DFT results

DFT-r2SCAN gives intermetallic YSc3Ag4 (space group P4/mmm) a mean Bader basin volume (Y) of 17.1 Å³, a mean Bader basin volume (Sc) of 12.2 Å³ and a mean Bader basin volume (Ag) of 28.3 Å³.

DFT-r2SCAN gives Mn4Ni8Ga3Ge (manganese nickel gallium germanide) (space group R-3m) a mean Bader basin volume (Mn) of 10.5 Å³, a mean Bader basin volume (Ni) of 12.4 Å³, a mean Bader basin volume (Ga) of 12.3 Å³ and a mean Bader basin volume (Ge) of 14.1 Å³.

DFT-r2SCAN predicts that Sc3NbPd12 (space group P4/mmm) has a mean Bader basin volume (Sc) of 9.9 Å³, a mean Bader basin volume (Nb) of 12.7 Å³ and a mean Bader basin volume (Pd) of 17.2 Å³.

DFT-r2SCAN gives intermetallic CoNiCu2 (space group R3m) a mean Bader basin volume (Co) of 10.9 Å³, a mean Bader basin volume (Ni) of 11.0 Å³ and a mean Bader basin volume (Cu) of 11.1 Å³.

r2SCAN+rVV10 predicts that Hg3SbI3 (space group Pm) has a mean Bader basin volume (Hg) of 28.7 Å³, a mean Bader basin volume (Sb) of 30.1 Å³ and a mean Bader basin volume (I) of 48.0 Å³.

DFT-r2SCAN gives intermetallic BaPt4In6 (space group P-6m2) a mean Bader basin volume (Ba) of 25.8 Å³, a mean Bader basin volume (Pt) of 24.4 Å³ and a mean Bader basin volume (In) of 18.9 Å³.

r2SCAN+rVV10 predicts that CsPuBr5 (cesium plutonium bromide) (space group P-1) has a mean Bader basin volume (Cs) of 39.0 Å³, a mean Bader basin volume (Pu) of 19.2 Å³ and a mean Bader basin volume (Br) of 38.7 Å³.

DFT-r2SCAN predicts that intermetallic LaSc5Ru4 (space group P4/mmm) has a mean Bader basin volume (La) of 35.9 Å³, a mean Bader basin volume (Sc) of 11.5 Å³ and a mean Bader basin volume (Ru) of 24.7 Å³.

DFT-r2SCAN predicts that Zr2TiNiPd3As4 (space group Pm) has a mean Bader basin volume (Zr) of 13.8 Å³, a mean Bader basin volume (Ti) of 10.8 Å³, a mean Bader basin volume (Ni) of 13.3 Å³, a mean Bader basin volume (Pd) of 18.4 Å³ and a mean Bader basin volume (As) of 20.8 Å³.

r2SCAN+rVV10 predicts that Rb4Tl2S5 (space group P-1) has a mean Bader basin volume (Rb) of 29.2 Å³, a mean Bader basin volume (Tl) of 24.1 Å³ and a mean Bader basin volume (S) of 36.8 Å³.

DFT-r2SCAN gives SrMg2CrN4 (strontium magnesium chromium nitride) (space group Pmn21) a mean Bader basin volume (Sr) of 17.5 Å³, a mean Bader basin volume (Mg) of 5.5 Å³, a mean Bader basin volume (Cr) of 7.7 Å³ and a mean Bader basin volume (N) of 18.2 Å³.

DFT-r2SCAN predicts that RbNa2SbF6 (space group R3) has a mean Bader basin volume (Rb) of 25.4 Å³, a mean Bader basin volume (Na) of 8.3 Å³, a mean Bader basin volume (Sb) of 20.1 Å³ and a mean Bader basin volume (F) of 16.3 Å³.

DFT-r2SCAN gives Sc4SbAsTe2 (space group P2/m) a mean Bader basin volume (Sc) of 12.1 Å³, a mean Bader basin volume (Sb) of 37.2 Å³, a mean Bader basin volume (As) of 32.4 Å³ and a mean Bader basin volume (Te) of 38.1 Å³.

DFT-r2SCAN predicts that intermetallic Ta5Nb4In2 (space group C2/m) has a mean Bader basin volume (Ta) of 18.7 Å³, a mean Bader basin volume (Nb) of 17.5 Å³ and a mean Bader basin volume (In) of 20.6 Å³.

DFT-r2SCAN predicts that CaPtGeO6 (space group P-31c) has a mean Bader basin volume (Ca) of 12.2 Å³, a mean Bader basin volume (Pt) of 11.6 Å³, a mean Bader basin volume (Ge) of 6.1 Å³ and a mean Bader basin volume (O) of 13.7 Å³.

DFT-r2SCAN gives NaAlGe (sodium aluminum germanide) (space group P4/nmm) a mean Bader basin volume (Na) of 10.3 Å³, a mean Bader basin volume (Al) of 9.5 Å³ and a mean Bader basin volume (Ge) of 43.3 Å³.

DFT-r2SCAN gives intermetallic CaAu8 (space group I4/mmm) a mean Bader basin volume (Ca) of 11.4 Å³ and a mean Bader basin volume (Au) of 19.2 Å³.

DFT-r2SCAN predicts that polonium(IV) oxide (space group Fm-3m) has a mean Bader basin volume (Po) of 15.0 Å³ and a mean Bader basin volume (O) of 12.8 Å³.

DFT-r2SCAN predicts that Cs2H6TeO6Cl2 (space group P21/c) has a mean Bader basin volume (Cs) of 36.5 Å³, a mean Bader basin volume (H) of 2.1 Å³, a mean Bader basin volume (Te) of 8.5 Å³, a mean Bader basin volume (Cl) of 33.6 Å³ and a mean Bader basin volume (O) of 17.4 Å³.

DFT-r2SCAN gives Mg2Ag9In (space group P4/mmm) a mean Bader basin volume (Mg) of 6.2 Å³, a mean Bader basin volume (Ag) of 20.3 Å³ and a mean Bader basin volume (In) of 18.4 Å³.

DFT-r2SCAN gives NbFe4Al3 (space group P4/mmm) a mean Bader basin volume (Nb) of 13.9 Å³, a mean Bader basin volume (Fe) of 16.5 Å³ and a mean Bader basin volume (Al) of 7.9 Å³.

DFT-r2SCAN predicts that KLiCeO3 (space group P21/m) has a mean Bader basin volume (K) of 20.5 Å³, a mean Bader basin volume (Li) of 2.9 Å³, a mean Bader basin volume (Ce) of 16.8 Å³ and a mean Bader basin volume (O) of 18.0 Å³.

DFT-r2SCAN gives RbNaBiF6 (space group P-31c) a mean Bader basin volume (Rb) of 28.0 Å³, a mean Bader basin volume (Na) of 8.3 Å³, a mean Bader basin volume (Bi) of 15.0 Å³ and a mean Bader basin volume (F) of 18.8 Å³.

r2SCAN+rVV10 gives Ba3AlP3 (space group Pnma) a mean Bader basin volume (Ba) of 28.4 Å³, a mean Bader basin volume (Al) of 8.3 Å³ and a mean Bader basin volume (P) of 38.3 Å³.

r2SCAN+rVV10 gives C8H12CdCl2N6O6 (space group P-1) a mean Bader basin volume (Cd) of 15.2 Å³, a mean Bader basin volume (C) of 7.2 Å³, a mean Bader basin volume (O) of 16.4 Å³, a mean Bader basin volume (N) of 13.1 Å³, a mean Bader basin volume (H) of 4.2 Å³ and a mean Bader basin volume (Cl) of 31.6 Å³.

DFT-r2SCAN predicts that intermetallic La3Rh2Ir (space group C2/m) has a mean Bader basin volume (La) of 22.6 Å³, a mean Bader basin volume (Rh) of 26.2 Å³ and a mean Bader basin volume (Ir) of 28.9 Å³.

r2SCAN+rVV10 gives AuSbPo (space group C2/c) a mean Bader basin volume (Au) of 25.3 Å³, a mean Bader basin volume (Sb) of 27.0 Å³ and a mean Bader basin volume (Po) of 32.5 Å³.

DFT-r2SCAN predicts that intermetallic Sc2Zr3Ni2 (space group C2/m) has a mean Bader basin volume (Sc) of 13.3 Å³, a mean Bader basin volume (Zr) of 21.4 Å³ and a mean Bader basin volume (Ni) of 23.7 Å³.

DFT-r2SCAN predicts that Y2FePt4Si3 (yttrium iron platinum silicide) (space group P-4m2) has a mean Bader basin volume (Y) of 14.8 Å³, a mean Bader basin volume (Fe) of 11.7 Å³, a mean Bader basin volume (Pt) of 23.8 Å³ and a mean Bader basin volume (Si) of 12.0 Å³.

r2SCAN+rVV10 predicts that Y4ZnPTe2 (space group P2/m) has a mean Bader basin volume (Y) of 16.8 Å³, a mean Bader basin volume (Zn) of 32.8 Å³, a mean Bader basin volume (P) of 32.1 Å³ and a mean Bader basin volume (Te) of 39.6 Å³.

DFT-r2SCAN gives intermetallic HfZr6Zn (space group Pm-3) a mean Bader basin volume (Hf) of 25.6 Å³, a mean Bader basin volume (Zr) of 20.8 Å³ and a mean Bader basin volume (Zn) of 24.9 Å³.

DFT-r2SCAN gives LaMn2C3 (space group Cmcm) a mean Bader basin volume (La) of 21.2 Å³, a mean Bader basin volume (Mn) of 10.0 Å³ and a mean Bader basin volume (C) of 12.4 Å³.